{"compound": "SiO2(101) [I-42d]/ZrSiO4(110) heterojunction", "method": "r²SCAN+rVV10 with HSE06 band edges", "valence band offset of the film with respect to the substrate [eV]": -0.13, "conduction band offset of the film with respect to the substrate [eV]": 1.21}
{"compound": "Nd2O2Se(01-11)/orthorhombic SrZrO3(001) heterojunction", "method": "r²SCAN+rVV10 with HSE06 band edges", "remark": "4f levels left out", "valence band offset of the film with respect to the substrate [eV]": 1.72, "conduction band offset of the film with respect to the substrate [eV]": -0.60}
{"compound": "R-3 CaPtF6(01-12) on I4/mmm SrO2(001)", "method": "r²SCAN+rVV10 with HSE06 band edges", "valence band offset of the film with respect to the substrate [eV]": -2.80, "conduction band offset of the film with respect to the substrate [eV]": -2.86}
{"compound": "cubic ZnS(110)/BiFeO3(11-20) heterojunction", "method": "r²SCAN+rVV10 with HSE06 band edges", "valence band offset of the film with respect to the substrate [eV]": 0.87, "conduction band offset of the film with respect to the substrate [eV]": 0.89}
{"compound": "La2Si2O7(011)/LaScO3(100) heterojunction", "method": "r²SCAN+rVV10 with HSE06 band edges", "valence band offset of the film with respect to the substrate [eV]": -0.81, "conduction band offset of the film with respect to the substrate [eV]": 0.30}
{"compound": "SrCaSn(101)/Ta3I7(110) heterojunction", "method": "r²SCAN+rVV10 with HSE06 band edges", "valence band offset of the film with respect to the substrate [eV]": 0.49, "conduction band offset of the film with respect to the substrate [eV]": -0.14}
{"compound": "P-4m2 Si3Ge(112) [diamond structure (110)] on I-42d ZnSnP2(110), fit 3", "method": "r²SCAN+rVV10 with dielectric-dependent hybrid r²SCAN band edges", "remark": "not checked against measurements", "valence band offset of the film with respect to the substrate [eV]": 0.36, "conduction band offset of the film with respect to the substrate [eV]": -0.62}
{"compound": "MgSiAs2(110)/CdGeAs2(110) heterojunction", "method": "HSE06", "remark": "this method missed its lab check", "valence band offset of the film with respect to the substrate [eV]": -0.61, "conduction band offset of the film with respect to the substrate [eV]": 0.68}